TaNiGa (I4mm) / r2SCAN / DOS near E_F (about ±0.2 eV) 0.486 states/eV per atom / Fermi-surface average of v_F 4.978 10⁵ m/s
tetrataenite (FeNi), (110) face, 8.7 Å film / PBEsol / DOS near E_F (about ±0.2 eV) 0.876 states/eV per atom / spin polarisation in the vicinity of the Fermi level -58.09 % / largest atomic spin magnetic moment 2.906 μ_B
La6NO5 (C2/m), (010) face, 5.4 Å film / HSE06 / DOS near E_F (about ±0.2 eV) 0.665 states/eV per atom
MoPtNi2 (I-4m2), (100) face, 5.4 Å film / HSE06 / DOS near E_F (about ±0.2 eV) 0.628 states/eV per atom
Zr3Ni2Si4 (C2/m), (110) surface, 10.8 Å film / HSE06 / DOS near E_F (about ±0.2 eV) 0.249 states/eV per atom
YHfPt4Ga2 (P-6m2) / HISS / DOS near E_F (about ±0.2 eV) 0.381 states/eV per atom
CoTiRhSe4 (Cm), (010) face, 5.2 Å film / PBEsol / DOS near E_F (about ±0.2 eV) 0.513 states/eV per atom / spin polarisation in the vicinity of the Fermi level -16.38 % / largest atomic spin magnetic moment 0.274 μ_B
Sr2ZnGeN (P21/m), (010) surface, 9.4 Å film / WC / DOS near E_F (about ±0.2 eV) 0.713 states/eV per atom
MgScPtAu (F-43m), (110) face, 11.5 Å film / MS0 / DOS near E_F (about ±0.2 eV) 0.562 states/eV per atom
SrRhCoAs2 (I-4m2), (100) face, 3.9 Å film / HSE06 / DOS near E_F (about ±0.2 eV) 0.250 states/eV per atom / spin polarisation in the vicinity of the Fermi level 38.43 % / largest atomic spin magnetic moment 1.976 μ_B
MnSi2 (I4/mmm), (001) face, 3.7 Å film / HISS / DOS near E_F (about ±0.2 eV) 0.244 states/eV per atom / spin polarisation in the vicinity of the Fermi level -27.09 % / largest atomic spin magnetic moment 3.468 μ_B
Sc2Se (P6_3/mmc), (10-11) face, 8.9 Å film / LDA / DOS near E_F (about ±0.2 eV) 1.204 states/eV per atom
Ca3PtGa3Sn2 (P-62m) / r2SCAN / DOS near E_F (about ±0.2 eV) 0.292 states/eV per atom
MgCo2B2 (I4/mmm), (100) face, 6.9 Å film / r2SCAN / DOS near E_F (about ±0.2 eV) 0.308 states/eV per atom
Pt2Pd2Sn, (100) slab, about 9 Å thick ({100} on the underlying tetragonal axes) / r2SCAN / DOS near E_F (about ±0.2 eV) 0.653 states/eV per atom
Mg3Au2In (P4/mmm), (101) face, 12.5 Å film / HSE06 / DOS near E_F (about ±0.2 eV) 0.289 states/eV per atom
MnRh5In4 (P4/mmm), (110) face, 4.5 Å film / PBEsol / DOS near E_F (about ±0.2 eV) 0.801 states/eV per atom / spin polarisation in the vicinity of the Fermi level 9.65 % / largest atomic spin magnetic moment 3.640 μ_B
Nb2Cu (I4/mcm), (101) face, 9.5 Å film / HSE06 / DOS near E_F (about ±0.2 eV) 0.809 states/eV per atom
LaNiAu2 (Cmcm), (110) face, 11.5 Å film / WC / DOS near E_F (about ±0.2 eV) 0.575 states/eV per atom
Co4CuAl5 (P4/mmm), (101) face, 11.1 Å film / PBEsol / DOS near E_F (about ±0.2 eV) 0.618 states/eV per atom / spin polarisation in the vicinity of the Fermi level -16.19 % / largest atomic spin magnetic moment 1.325 μ_B
Co3Si (Cmcm), (010) face, 11.0 Å film / LDA / DOS near E_F (about ±0.2 eV) 1.182 states/eV per atom / spin polarisation in the vicinity of the Fermi level -46.56 % / largest atomic spin magnetic moment 1.615 μ_B
Cu8GaAl2 (P-1), (100) face, 10.6 Å film / LDA / DOS near E_F (about ±0.2 eV) 0.332 states/eV per atom
Pt2Ag3 (P42/m) / optB88-vdW / DOS near E_F (about ±0.2 eV) 0.491 states/eV per atom
Rh4NiSi2 (R-3m), (0001) surface, 13.1 Å film / PBEsol / DOS near E_F (about ±0.2 eV) 0.916 states/eV per atom / spin polarisation in the vicinity of the Fermi level -18.37 % / largest atomic spin magnetic moment 0.365 μ_B
CrRh2 (Cmcm), (010) surface, 20.5 Å film / r2SCAN / DOS near E_F (about ±0.2 eV) 1.122 states/eV per atom
RuAl12 (Im-3), (001) surface, 7.5 Å film / PBEsol / DOS near E_F (about ±0.2 eV) 0.418 states/eV per atom
MgIn3Sn2, (010) slab, about 14 Å thick (on the ordered crystal's own axes), with Ga for the outermost Sn / r2SCAN (remark: doubtful) / DOS near E_F (about ±0.2 eV) 0.406 states/eV per atom
CsCl-type LaAg (Pm-3m), (110) face, 8.0 Å film / WC / DOS near E_F (about ±0.2 eV) 1.270 states/eV per atom
BaIrPdO6 (P312), (11-20) surface, 10.5 Å film / PBEsol (remark: doubtful) / DOS near E_F (about ±0.2 eV) 0.518 states/eV per atom / spin polarisation in the vicinity of the Fermi level 40.32 % / largest atomic spin magnetic moment 0.369 μ_B
YCoGe2 (Cmcm), (100) face, 8.2 Å film / SG4 / DOS near E_F (about ±0.2 eV) 0.758 states/eV per atom
Ba2Ca7 (P-31m), (0001) face, 9.7 Å film / optB88-vdW / DOS near E_F (about ±0.2 eV) 1.231 states/eV per atom
Ir5Rh (Amm2), (110) face, 3.5 Å film / BLYP / DOS near E_F (about ±0.2 eV) 1.532 states/eV per atom